DFT results

Task: estimate the PBEsol+DMFT result for the (11-20) surface of MgTi2C (R3m) (6.1 Å film).
Answer: largest lasting moment of a d shell in the paramagnet 0.254 μB, largest instantaneous moment of a d shell 1.616 μB and mass enhancement of the quasiparticles 1.183